Simulation summary

## Hf3AuN (space group Pm-3m), under biaxial strain of +2% in the (110) plane
rev-vdW-DF2 results
calculated energy band gap: 0.00 eV

## TiSe2, isolated sheet
DFT-r2SCAN results
average nearest-neighbour interatomic distance: 2.556 Å
geometric thickness (center to center of the outermost atoms): 3.044 Å
a: 3.556 Å
mean bond length between the Se site and its 3 nearest neighbours: 2.556 Å

## Mo2VN (space group P63/mmc)
vdW-DF-cx results
DOS near E_F (about ±0.2 eV): 0.772 states/eV per atom

## Cu3AgPd5 (space group I-4m2)
DFT-r2SCAN results
atomic volume: 16.1 Å^3/atom